DFT results

| Formula | Space group | System | Theory | Electron–hole binding energy of the lowest direct excitonic state [eV] | Photon energy of the first optically allowed exciton resonance [eV] |
|---|---|---|---|---|---|
| COSe | #160 | cell parameters taken from COS | HSE06+BSE | 3.089 | 4.245 |